Calculated properties

1. HfNi$_{2}$Si$_{2}$ in I4/mmm, under uniaxial strain of +0.75% in the [100] direction: PET-OMat-S (machine-learned potential) volume 13.6 Å³/atom
2. VFeCu4 in Cmmm: GGA-PBEsol (remark: doubtful) volume 11.4 Å³/atom
3. SrLi$_{2}$Pt in Cmcm: HSE volume 22.9 Å³/atom
4. MgSi$_{2}$ in P4$_{2}$/mnm: rev-vdW-DF2 volume 24.1 Å³/atom
5. CaVNO2 in I4/mcm: GAM volume 11.1 Å³/atom
6. Ni$_{3}$Zn$_{2}$Sn in P-3m1: r²SCAN volume 12.9 Å³/atom
7. Cs2CAs2 in I4/mmm: WC volume 52.3 Å³/atom
8. WTi in Cmm2: GGA-PBEsol volume 15.8 Å³/atom